Crystal	Space group	Case	Theory	Remark	Result	experimental value
rhombohedral GeCrTe3	R-3, no. 148	-1% biaxial strain parallel to (0001)	PBE+D3(BJ)	-	strain normal to the (0001) plane 1.078 %	-
CsCl-type ZnAu	-	in the TiAu lattice	DFT-PBEsol	-	density of states within about 0.2 eV of the Fermi level 0.247 states/eV per atom; mean Fermi velocity 15.13 10⁵ m/s	-
tetragonal ordered Mg0.5Zn0.5O	P-4m2, no. 115	(001) plane strained biaxially by -3%, remaining dimensions unchanged	DFT (LDA)	-	mean distance to the nearest neighbour 1.909 Å; shortest distance from Zn to its first shell of neighbours 1.921 Å; longest distance from Zn to its first shell of neighbours 1.921 Å	-
K2PdCl4	I4/mmm	-	DFT-PBEsol	-	density 2.963 g/cm³; mean distance to the nearest neighbour 2.619 Å; lattice constant a 4.914 Å; lattice constant c 15.15 Å; mean distance from the Cl site to its first shell of neighbours 2.440 Å	K2PdCl4 (P4/mmm): density 2.67 g/cm³ (298 K)
Pb2ZrSnO6	P4/mmm	-	DFT-PBE	-	density 8.323 g/cm³; mean distance to the nearest neighbour 2.237 Å; lattice constant a 4.172 Å; lattice constant c 8.257 Å; mean distance from the Zr site to its 6 nearest neighbours 2.087 Å	-
MnP-type PtSi	-	-	DFT (r2SCAN)	-	density of states within about 0.2 eV of the Fermi level 0.220 states/eV per atom	-
cubic FeGa4	Im-3m, no. 229	-	DFT-PBE	doubtful	density of states within about 0.4 eV of the Fermi level 0.734 states/eV per atom	-
cubic PbF2	Fm-3m, no. 225	-	BLYP	-	static permittivity 33	static permittivity 29 (fluorite, single crystal, 298 K)